First-principles data

| compound | space group | system | theory | result |
|---|---|---|---|---|
| MgSn3Se4 | #221 | - | WC | electronic density of states near the Fermi level (within about 0.4 eV) 0.074 states/eV per atom; G_VRH 30.15 GPa; Hill-averaged Young's modulus 76.88 GPa; maximum zone-centre phonon frequency ω_max of the modelled cell 102.8 1/cm; νH 0.275; polycrystalline longitudinal sound velocity 4.163 km/s |
| CoCuInSb | #31 | arsenic at the antimony position (As(Sb)), 25% As | r2SCAN | electronic density of states near the Fermi level (within about 0.4 eV) 0.542 states/eV per atom |
| Hf2Ta3C5 | #12 | - | r2SCAN | electronic density of states near the Fermi level (within about 0.4 eV) 0.234 states/eV per atom |
| NiAs-type PtSn | - | neutral vacancy on the platinum sublattice (V(Pt)), 32-atom cell | r2SCAN | electronic density of states near the Fermi level (within about 0.4 eV) 0.362 states/eV per atom |
| PtSTe | P3m1 | Sb substituting for S, 16.7% Sb | LDA | electronic density of states near the Fermi level (within about 0.4 eV) 0.299 states/eV per atom |
| VMoC | #119 | tungsten at the molybdenum position (W(Mo)), 25% W | r2SCAN | electronic density of states near the Fermi level (within about 0.4 eV) 0.702 states/eV per atom |
| tungsten monophosphide | #187 | - | PBE | electronic density of states near the Fermi level (within about 0.4 eV) 0.370 states/eV per atom |
| NiIr3 | #221 | - | LDA | electronic density of states near the Fermi level (within about 0.4 eV) 1.436 states/eV per atom; degree of spin polarisation around EF -1.69 %; maximum site-projected spin moment 0.527 μ_B; enthalpy of mixing ΔH_mix with respect to pure Fm-3m iridium and Fm-3m nickel 111.9 meV atom⁻¹ |
| CuAg5GaSn | Amm2 | - | PBEsol | electronic density of states near the Fermi level (within about 0.4 eV) 0.300 states/eV per atom; energy relative to the composition-weighted average of Cu6GaSn and Ag6GaSn in their P-6m2 forms 35.76 meV atom⁻¹ |
| ordered Hf0.5Zr0.5TiN | #65 | - | PBEsol | electronic density of states near the Fermi level (within about 0.4 eV) 0.513 states/eV per atom; G_VRH 111.1 GPa; Hill-averaged Young's modulus 282.4 GPa; νH 0.271; polycrystalline longitudinal sound velocity 6.671 km/s; transverse sound velocity vt of the polycrystalline aggregate 3.738 km/s |
| MnGa4 | #229 | neutral gallium self-interstitial (Ga(i)), 30-atom cell | SCAN | electronic density of states near the Fermi level (within about 0.4 eV) 0.301 states/eV per atom; degree of spin polarisation around EF 3.66 %; total spin magnetic moment of the cell 0.526 μ_B; maximum site-projected spin moment 2.131 μ_B |
| PbGe | F-43m | neutral Pb vacancy, 32-atom cell | optB88-vdW | electronic density of states near the Fermi level (within about 0.4 eV) 0.333 states/eV per atom |
| AgIn | #187 | gold at the silver position (Au(Ag)), 1 in 18 | LAK | electronic density of states near the Fermi level (within about 0.4 eV) 0.316 states/eV per atom |
| KWN2F | #47 | - | vdW-DF-cx | electronic density of states near the Fermi level (within about 0.4 eV) 0.299 states/eV per atom |
| OsPt4 | #166 | - | r2SCAN | electronic density of states near the Fermi level (within about 0.4 eV) 1.087 states/eV per atom |
| ordered Si0.5Ge0.25Sn0.25 | #156 | neutral silicon antisite on the germanium site (Si(Ge)), 36-atom cell | r2SCAN | electronic density of states near the Fermi level (within about 0.4 eV) 0.047 states/eV per atom |
| PdCo5NiAgIn4 | #25 | - | LDA | electronic density of states near the Fermi level (within about 0.4 eV) 1.192 states/eV per atom; degree of spin polarisation around EF -47.66 %; maximum site-projected spin moment 1.213 μ_B |
| TaSiC2 | #186 | neutral vacancy on the carbon sublattice (V(C)) (next to 1 Si and 3 Ta), 32-atom cell | LDA | electronic density of states near the Fermi level (within about 0.4 eV) 0.350 states/eV per atom |
| Ti5Nb | #191 | scandium at the titanium position (Sc(Ti)) (14-fold site), 1 in 30 | r2SCAN | electronic density of states near the Fermi level (within about 0.4 eV) 1.124 states/eV per atom |
| Pt3Pd3GeSi2 | #157 | neutral silicon antisite on the palladium site (Si(Pd)), 27-atom cell | optB88-vdW | electronic density of states near the Fermi level (within about 0.4 eV) 0.300 states/eV per atom |
| WGeSi | I4mm | Hf substituting for W, 1 in 9 | PBEsol | electronic density of states near the Fermi level (within about 0.4 eV) 0.245 states/eV per atom |
| ZrSnTe4 | #10 | neutral tin self-interstitial (Sn(i)), 24-atom cell | r2SCAN | electronic density of states near the Fermi level (within about 0.4 eV) 0.384 states/eV per atom |
| ordered Ba0.5Sr0.5Si2 | #10 | - | PBEsol | electronic density of states near the Fermi level (within about 0.4 eV) 0.296 states/eV per atom |
| indium mononitride | #139 | neutral hydrogen in an interstitial position (H(i)), under -0.75% of biaxial strain in the (001) plane, 32-atom cell | PBE | electronic density of states near the Fermi level (within about 0.4 eV) 0.054 states/eV per atom |
| TaNbN | #157 | neutral vacancy on the tantalum sublattice (V(Ta)), 27-atom cell | PBEsol | electronic density of states near the Fermi level (within about 0.4 eV) 0.384 states/eV per atom |
| CaF2-type cobalt disilicide | - | - | PBEsol | electronic density of states near the Fermi level (within about 0.4 eV) 0.353 states/eV per atom |
| TiAgAl2 | #123 | neutral vacancy on the aluminum sublattice (V(Al)), 32-atom cell | r2SCAN | electronic density of states near the Fermi level (within about 0.4 eV) 0.474 states/eV per atom |
| tetragonal rutile vanadium(IV) oxide | - | - | PBE | electronic density of states near the Fermi level (within about 0.4 eV) 0.531 states/eV per atom; degree of spin polarisation around EF 93.48 %; maximum site-projected spin moment 1.202 μ_B |
| Mo3CrN4 | #187 | neutral vacancy on the chromium sublattice (V(Cr)), 32-atom cell | PBE | electronic density of states near the Fermi level (within about 0.4 eV) 0.454 states/eV per atom |
| RuCoNi2Ge4 | #6 | - | PBE | electronic density of states near the Fermi level (within about 0.4 eV) 0.428 states/eV per atom |
| Pt3Ge2 | Cmcm | - | PBEsol | electronic density of states near the Fermi level (within about 0.4 eV) 0.381 states/eV per atom |
| Mg3Au | #194 | copper at the gold position (Cu(Au)), 1 in 8 | PBE | electronic density of states near the Fermi level (within about 0.4 eV) 0.313 states/eV per atom |